Simulation summary

Within r2SCAN+rVV10, polar orthorhombic (Pca21) ZrO2 with Ho on 18.8% of the cation sites and compensating vacancies on 4.69% of the O sites (stress-free, one quasi-random Zr26Ho6O61 cell) (remark: the polar phase is strongly distorted; a more distorted form of the stress-free polar phase is lower) is found to have an effective coordination number of Ho of 6.5, a mean bond length of Ho of 2.278 Å, an effective coordination number of Zr of 6.5, a mean bond length of Zr of 2.143 Å, an effective coordination number of O of 3.4 and a mean bond length of O of 2.161 Å.